crystal & space group & functional & remark & relative total energy (Pm$\bar{3}$m phase taken as zero) [meV atom⁻¹] \\
\hline
Cu$_{3}$Ge (copper germanide) & I4/mmm & rVV10 & doubtful: it includes the strain energy of another functional's geometry & 2.41 \\
Pt$_{3}$In & Cmmm & RPA@r2SCAN & - & 91.27 \\
PdAg$_{3}$ & I4/mmm & RPA@r2SCAN & - & 20.81 \\
Pd$_{3}$Au & I4/mmm & EAM (force field) & - & 1.60 \\
VZn3 & Cmcm & SevenNet-0 (machine-learned potential) & - & 22.06 \\
PtPd$_{3}$ & Cmmm & EAM (force field) & - & -7.86 \\
Mg3ZnO4 & P4/mmm & rigid-ion Morse (force field) & - & -0.59 \\
Sc3GaO & Pmmm & HSE06 hybrid DFT & doubtful: it includes the strain energy of another functional's geometry & 66.93 \\